Task: estimate the HSE06-D3(BJ)//r2SCAN+rVV10 result for the etch reaction LaF3(s) + 3 CF3COOH(g) → La(CF3COO)3(g) + 3 HF(g) of bulk LaF3 (P-3c1) (remark: only r2SCAN+rVV10 has a lab check's verdict).
Answer: total reaction energy per atom removed 3.97 eV

Q: What does rev-vdW-DF2//r2SCAN+rVV10 give for the reaction Zr* + 4 F* + 2 Ga(NMe2)3(g) → Zr vacancy + ZrF2(NMe2)2(g) + 2 GaF(NMe2)2(g) at a top Zr atom (originally bonded to 6 F) on β-ZrF4(-111) (1.80 nm² cell) (remark: r2SCAN+rVV10 missed its lab check on which materials etch)?
A: The total reaction energy per atom removed is 2.86 eV.

Q: What does rev-vdW-DF2//r2SCAN+rVV10 give for the reaction Ti* + 4 F* + SiI4(g) → Ti vacancy + TiF3I(g) + SiFI3(g) at a top Ti atom (originally bonded to 4 O and 2 F) on fluorinated anatase TiO2(101), with 10.3 F per nm² (1.16 nm² cell) (remark: r2SCAN+rVV10 missed its lab check on which materials etch)?
A: The total reaction energy per atom removed is 2.71 eV.

Task: estimate the rev-vdW-DF2//r2SCAN+rVV10 result for the etch reaction LaCl3(s) + 3 CF3COOH(g) → La(CF3COO)3(g) + 3 HCl(g) of bulk LaCl3 crystal (P63/m) (remark: only r2SCAN+rVV10 has a lab check's verdict).
Answer: total reaction energy per atom removed 2.64 eV

Q: What does rev-vdW-DF2//r2SCAN+rVV10 give for the reaction Sr* + 2 F* + 2 CF3COOH(g) → Sr vacancy + Sr(CF3COO)2(g) + 2 HF(g) at a top Sr atom (originally bonded to 7 F) on (111) SrF2 (1.29 nm² supercell) (remark: r2SCAN+rVV10 missed its lab check on which materials etch)?
A: The total reaction energy per atom removed is 5.26 eV.

Q: What does ωB97M-V//r2SCAN+rVV10 give for the reaction Sn* + 4 F* + 4 C2H6(g) → Sn vacancy + Sn(C2H5)4(g) + 4 HF(g) at a top Sn atom (originally bonded to 5 O and 1 F) on rutile-structured SnO2(110) after surface fluorination to 9.3 F/nm² (1.29 nm² supercell) (remark: r2SCAN+rVV10 missed its lab check on which materials etch; sensitive to the slab's thickness)?
A: The total reaction energy per atom removed is 9.08 eV.

Task: estimate the RPBE//r2SCAN+rVV10 result for the etch reaction SnF4(s) + 3 H2(g) → SnH3F(g) + 3 HF(g) of bulk SnF4 (I4/mmm) (remark: only r2SCAN+rVV10 has a lab check's verdict).
Answer: total reaction energy per atom removed 1.10 eV

Q: What does rev-vdW-DF2//r2SCAN+rVV10 give for the reaction Sc* + 3 F* + 2 Hdmae(g) → Sc vacancy + ScF(dmae)2(g) + 2 HF(g) (dmae = 2-dimethylaminoethoxide) at a top Sc atom (originally bonded to 5 F) on ScF3(100) at its fivefold site (1.62 nm² supercell) (remark: r2SCAN+rVV10 missed its lab check on which materials etch; includes a rearrangement of the surface; the vacancy's form may be peculiar to r2SCAN+rVV10)?
A: The total reaction energy per atom removed is 4.55 eV.

Q: What does RPBE//r2SCAN+rVV10 give for the reaction Zr* + 4 F* + NH3(g) → ZrF3(NH2)(g) + HF(g) at the added Zr atom (originally bonded to 6 F) on β-ZrF4(100) with one added ZrF4 unit (1.54 nm² supercell) (remark: r2SCAN+rVV10 missed its lab check on which materials etch)?
A: The total reaction energy per atom removed is 1.05 eV.

Q: What does rev-vdW-DF2//r2SCAN+rVV10 give for the reaction Fe* + 3 CH3OH(g) → Fe vacancy holding 3 H + Fe(OCH3)3(g) at a top Fe atom (originally bonded to 5 O) on bare α-Fe2O3(01-12) (1.35 nm² cell) (remark: r2SCAN+rVV10 missed its lab check on which materials etch)?
A: The total reaction energy per atom removed is 0.57 eV.

Task: estimate the ωB97M-V//r2SCAN+rVV10 result for the reaction Mg* + 2 F* + NMe3(g) → Mg vacancy + MgF2(NMe3)(g) at a top Mg atom (originally bonded to 5 F) on (110) MgF2 (1.58 nm² supercell) (remark: not checked against measurements).
Answer: total reaction energy per atom removed 4.62 eV

Q: What does r2SCAN+rVV10 give for the etch reaction CuCl2(s) + 2 NH3(g) → Cu(NH2)2(g) + 2 HCl(g) of bulk CuCl2 crystal (C2/m)?
A: The total reaction energy per atom removed is 3.49 eV.

Q: What does r2SCAN+rVV10 give for the reaction Hf* + 4 F* + SiCl4(g) → Hf vacancy + HfF3Cl(g) + SiFCl3(g) at a top Hf atom (originally bonded to 6 F; already out on the surface, 6.3 Å from its lattice site) on F-covered monoclinic HfO2(-111), 18.3 F atoms/nm² (after surface restructuring, in a cell of 1.31 nm²) (remark: this method missed its lab check on which materials etch; the surface has many rebuilt forms, and lower ones may exist; the surface is metastable, as it has a lower form)?
A: The total reaction energy per atom removed is 2.23 eV.

Task: estimate the r2SCAN+rVV10 result for the etch reaction CaO(s) + 2 Hhfac(g) → Ca(hfac)2(g) + H2O(g) of bulk CaO crystal (Fm-3m).
Answer: total reaction energy per atom removed -0.25 eV

Q: What does ωB97M-V//r2SCAN+rVV10 give for the reaction Sc* + 3 Hhfac(g) → Sc vacancy holding 3 H + Sc(hfac)3(g) at a top Sc atom (originally bonded to 5 O) on bare bixbyite Sc2O3(111) surface (1.67 nm² supercell) (remark: r2SCAN+rVV10 missed its lab check on which materials etch; the last uptake includes an O atom's return to its site)?
A: The total reaction energy per atom removed is -1.90 eV.

Task: estimate the RPBE//r2SCAN+rVV10 result for the reaction Ga* + 3 F* + 2 Si(CH3)3(OCH3)(g) → Ga vacancy + GaF(OCH3)2(g) + 2 SiF(CH3)3(g) at a top Ga atom (originally bonded to 6 F) on GaF3(01-12) at its sixfold site (2.01 nm² cell) (remark: r2SCAN+rVV10 missed its lab check on which materials etch).
Answer: total reaction energy per atom removed 1.40 eV

Task: estimate the HSE06-D3(BJ)//r2SCAN+rVV10 result for the reaction In* + 3 F* + 3 Htfac(g) → In vacancy + In(tfac)3(g) + 3 HF(g) (tfac = trifluoroacetylacetonate) at a top In atom (originally bonded to 6 F) on (01-12) InF3 (1.17 nm² supercell) (remark: r2SCAN+rVV10 missed its lab check on which materials etch).
Answer: total reaction energy per atom removed 3.14 eV

Task: estimate the HSE06-D3(BJ)//r2SCAN+rVV10 result for the etch reaction AlF3(s) + PEt3(g) → AlF3(PEt3)(g) of bulk AlF3 crystal (R-3c) (remark: only r2SCAN+rVV10 has a lab check's verdict).
Answer: total reaction energy per atom removed 1.36 eV

Task: estimate the r2SCAN+rVV10 result for the reaction Cd* + 2 F* + 2 Sn(acac)2(g) → Cd vacancy + Cd(acac)2(g) + 2 SnF(acac)(g) at a top Cd atom (originally bonded to 7 F) on (111) CdF2 (1.50 nm² supercell) (remark: this method missed its lab check on which materials etch).
Answer: total reaction energy per atom removed 3.51 eV

Q: What does rev-vdW-DF2//r2SCAN+rVV10 give for the reaction Li* + F* + en(g) → Li vacancy + LiF(en)(g) (en = ethylenediamine) at a top Li atom (originally bonded to 5 F) on (100) LiF (1.18 nm² supercell) (remark: not checked against measurements)?
A: The total reaction energy per atom removed is 2.50 eV.

Q: What does rev-vdW-DF2//r2SCAN+rVV10 give for the reaction Pb* + 2 F* + Ga(NMe2)3(g) → Pb vacancy + PbF(NMe2)(g) + GaF(NMe2)2(g) at a top Pb atom (originally bonded to 7 F) on (111) surface of β-PbF2 (1.35 nm² supercell) (remark: r2SCAN+rVV10 missed its lab check on which materials etch; may include a rearrangement of the surface; the vacancy's form may be peculiar to r2SCAN+rVV10)?
A: The total reaction energy per atom removed is 3.27 eV.

Task: estimate the ωB97M-V//r2SCAN+rVV10 result for the reaction Al* + 3 F* + Si(CH3)3(OCH3)(g) → Al vacancy + AlF2(OCH3)(g) + SiF(CH3)3(g) at a top Al atom (originally bonded to 3 F and 3 O) on fluorinated α-Al2O3(0001), with 10.2 F per nm² (in a rebuilt form of the surface, 1.37 nm² cell) (remark: r2SCAN+rVV10 missed its lab check on which materials etch; the surface has many rebuilt forms, and lower ones may exist).
Answer: total reaction energy per atom removed 4.60 eV

Task: estimate the r2SCAN+rVV10 result for the reaction Zn* + 2 F* + 2 N2H4(g) → Zn vacancy + ZnF2(N2H4)2(g) at a top Zn atom (originally bonded to 5 F) on ZnF2(110) (1.65 nm² cell) (remark: not checked against measurements).
Answer: total reaction energy per atom removed 1.78 eV

Q: What does rev-vdW-DF2//r2SCAN+rVV10 give for the reaction Ni* + 2 HCl(g) + CO(g) → Ni vacancy holding 2 H + NiCl2(CO)(g) at a top Ni atom (originally bonded to 5 O) on unpassivated NiO(100) surface (1.38 nm² supercell) (remark: not checked against measurements; another spin state is close in energy)?
A: The total reaction energy per atom removed is -0.68 eV.

Task: estimate the rev-vdW-DF2//r2SCAN+rVV10 result for the reaction Ag* + Cl* + PMe3(g) → Ag vacancy + AgCl(PMe3)(g) at a top Ag atom (originally bonded to 4 Cl) on (100) AgCl (1.81 nm² supercell) (remark: not checked against measurements; the whole slab distorted, so it may not be the real surface).
Answer: total reaction energy per atom removed 0.43 eV

Task: estimate the RPBE//r2SCAN+rVV10 result for the etch reaction 1/2 Cu2O(s) + HCl(g) + 2 PMe3(g) → CuCl(PMe3)2(g) + 0.5 H2O(g) of bulk Cu2O (Pn-3m) (remark: only r2SCAN+rVV10 has a lab check's verdict).
Answer: total reaction energy per atom removed -1.62 eV

Q: What does rev-vdW-DF2//r2SCAN+rVV10 give for the reaction Pd* + 2 Cl* + NMe3(g) → Pd vacancy + PdCl2(NMe3)(g) at a top Pd atom (originally bonded to 4 Cl) on (110)-oriented α-PdCl2 (1.55 nm² supercell) (remark: not checked against measurements)?
A: The total reaction energy per atom removed is 2.90 eV.

Task: estimate the rev-vdW-DF2//r2SCAN+rVV10 result for the reaction Hf* + 4 F* + CO(g) → HfF4(CO)(g) at the added Hf atom (originally bonded to 6 F) on HfF4(100) with one added HfF4 unit (1.52 nm² cell) (remark: not checked against measurements).
Answer: total reaction energy per atom removed 1.10 eV

Q: What does ωB97M-V//r2SCAN+rVV10 give for the etch reaction BaF2(s) + HCl(g) → BaFCl(g) + HF(g) of bulk BaF2 (Fm-3m) (remark: only r2SCAN+rVV10 has a lab check's verdict)?
A: The total reaction energy per atom removed is 3.82 eV.

Q: What does ωB97M-V//r2SCAN+rVV10 give for the reaction Cu* + Br* + HCl(g) → Cu vacancy + CuCl(g) + HBr(g) at a top Cu atom (originally bonded to 3 Br) on (110) CuBr (1.78 nm² supercell) (remark: r2SCAN+rVV10 missed its lab check on which materials etch; the whole slab distorted, so it may not be the real surface)?
A: The total reaction energy per atom removed is 3.11 eV.

Task: estimate the rev-vdW-DF2//r2SCAN+rVV10 result for the reaction Cu* + Cl* + iPrOH(g) → Cu vacancy + Cu(OiPr)(g) + HCl(g) at a top Cu atom (originally bonded to 3 Cl) on CuCl(110) (1.60 nm² cell) (remark: r2SCAN+rVV10 missed its lab check on which materials etch; the whole slab distorted, so it may not be the real surface).
Answer: total reaction energy per atom removed 3.71 eV

Task: estimate the r2SCAN+rVV10 result for the reaction Cr* + 3 F* + HCl(g) → Cr vacancy + CrF2Cl(g) + HF(g) at a top Cr atom (originally bonded to 5 F) on CrF3(01-12) at its fivefold site (1.27 nm² supercell) (remark: this method missed its lab check on which materials etch; includes a rearrangement of the surface).
Answer: total reaction energy per atom removed 6.09 eV